compound & space group & case & functional & remark & on-site spring constant k$_{min}$ of barium in the most compliant direction [eV/Å²] & middle eigenvalue of the on-site force-constant matrix of Ba [eV/Å²] & on-site force constant of Ba along the stiffest direction [eV/Å²] \\
\hline
diamond cubic Si & Fd-3m & Ba on Si's site, charge +1, 1 unpaired electron, Ba relaxed off the site & DFT-HSE06 & from a small supercell, whose images affect the defect strongly; rough, as an atom is too loosely held to be harmonic & 2.6 & 6.0 & 8.5 \\